First-principles data

## amorphous Ga-Zn oxide (Ga:Zn = 2:1), Zn atom (neighbours O at 1.93, 1.96, 2.00 and 2.02 Å; nearest metal Ga at 3.18 Å; 4.7 Å from the defect) at an O vacancy holding one H (charge 0; as H on metal; the missing O was bonded to 2 Ga and 1 Zn; nearest metals Zn at 1.7 Å, Ga at 2.1 Å, Ga at 2.5 Å, Ga at 3.0 Å and Ga at 3.2 Å)
LAK on r2SCAN geometries results
remark: a learned potential made the glass; it may ionize in a larger cell; this form is never the stable one in HSE06
Ns↑ − Ns↓ in the atom's PAW sphere: 0.003 electrons
l = 1 projected spin population in the atom's PAW augmentation sphere: 0.001 electrons
d contribution to the atomic spin moment inside the PAW sphere: 0.001 electrons